DFT (r2SCAN) predicts that intermetallic CuAu$_{2}$ZnGa (P2$_{1}$/m, monoclinic) has a Drude plasma energy ħΩ_p of 5.90 eV, a √⟨v_F²⟩ of 9.49 ×10⁵ m/s, a ρλ of 14.3 ×10⁻¹⁶ Ω m², a lowest free-carrier plasma energy of 5.65 eV, a maximum plasma energy ħω_p of 6.04 eV and a ρλ product along the best axis of 13.6 ×10⁻¹⁶ Ω m².

DFT (r2SCAN) gives La$_{4}$Ag$_{2}$N (lanthanum silver nitride) (C2/m, monoclinic) a 2p-projected electron count per N site in the occupied bands of 3.9 and a barycentre of the filled part of the N 2p band referenced to the Fermi energy of -3.11 eV.